Computed values

At the r2SCAN+D4 level, the (100) surface of La2AlSi (space group P21/m) (5.8 Å film) shows a work function of 3.3 eV.
According to AM05, the (110) surface of tetragonal Ti-Ta-Zn compound Ti₂TaZn (space group P4/mmm) (6.8 Å film) (remark: doubtful: the cells may differ in a second way, such as a distortion that only some of them made, so their differences needn't come from the stated change) has a work function of 3.9 eV.
According to v2-sregTM, the (110) surface of tetragonal Ru₂GeSn (space group P4/mmm) (4.4 Å film) has a work function of 4.7 eV.
According to HSE06, a film, in (001) orientation, of RuGaO₄ (ruthenium gallium oxide) (about 8 Å thick ({101} on the underlying tetragonal axes), with Se for the outermost O) has a work function of 5.4 eV.
According to r²SCAN, the (110) surface of tetragonal W-Rh compound WRh (space group P4/mmm) (9.7 Å film) has a work function of 4.6 eV.
According to r²SCAN, the (110) surface of YAlSi (space group I41md) (5.7 Å film) has a work function of 3.9 eV.
According to PBEsol, the (010) surface of monoclinic La₂ZnSi (lanthanum zinc silicide) (space group P2₁/m) (6.2 Å film) has a work function of 3.0 eV.
At the SOGGA level, the (100) surface of tetragonal MgZrSb (magnesium zirconium antimonide) (space group P4/nmm) (10.8 Å film) shows a work function of 3.9 eV.
At the PBEsol level, the (100) surface of Nb2Si (space group I4/mcm) (9.2 Å film) shows a work function of 3.7 eV.
At the HSE06 level, the (001) surface of monoclinic Sc-Ir-Ga compound ScIrGa₂ (space group P2₁/m) (14.4 Å film) shows a work function of 3.4 eV.
At the PBEsol level, a film, in (110) orientation, of Zr₄NS (about 8 Å thick ({100} on the underlying tetragonal axes)) shows a work function of 3.2 eV.
According to HSE06, the (110) surface of tetragonal Sc-Rh-Ag compound Sc₃Rh₂Ag (space group P4/mmm) (4.5 Å film) has a work function of 3.5 eV.
According to BEEF-vdW, the (101) surface of tetragonal Ba-Ag-Zn compound Ba₅AgZn₄ (space group P4/mmm) (11.8 Å film) has a work function of 2.9 eV.
At the LDA level, the (110) surface of tetragonal Y-Cu compound Y₃Cu (space group P4/mmm) (12.2 Å film) shows a work function of 2.4 eV.
At the PBEsol level, the (010) surface of orthorhombic Zr₃S (zirconium sulfide) (space group Cmcm) (5.0 Å film) shows a work function of 4.0 eV.
At the PBEsol level, a film, in (100) orientation, of SrPd₂P₄ (strontium palladium phosphide) (about 10 Å thick (on the ordered crystal's own axes), with Sb for the outermost P) shows a work function of 4.0 eV.
At the r²SCAN level, the (001) surface of orthorhombic Pd-Cu-Al compound Pd₆CuAl₂ (space group Fmmm) (6.1 Å film) shows a work function of 4.8 eV.
According to PBEsol, the (112̄0) surface of hexagonal SrGaSi (strontium gallium silicide) (space group P6̄m2) (16.6 Å film) has a work function of 3.8 eV.
At the vdW-DF-cx level, a film, in (100) orientation, of Hf-Nb-Ag compound HfNbAg (about 8 Å thick, with Cu for the outermost Ag) shows a work function of 3.3 eV.
At the optB88-vdW level, the (010) surface of orthorhombic ZrTaC₂ (zirconium tantalum carbide) (space group Pmmn) (6.8 Å film) (remark: doubtful) shows a work function of 3.5 eV.
At the r²SCAN level, the (010) surface of monoclinic Hf₃BSe₃ (space group P2₁/m) (8.9 Å film) shows a work function of 4.8 eV.
At the HSE06 level, the (101̄0) surface of rhombohedral Sc-Pd-Cu-Ga compound Sc₄PdCu₂Ga (space group R3̄m) (5.3 Å film) shows a work function of 3.4 eV.
At the r²SCAN level, the (112̄0) surface of rhombohedral MoGeO₂ (space group R3̄m) (8.4 Å film) (remark: doubtful) shows a work function of 3.7 eV.
At the HSE06 level, a (110) film of Ti2CO (about 8 Å thick, with V for the outermost Ti) (remark: doubtful: the result may owe much to the strain of another method's geometry) shows a work function of 4.4 eV.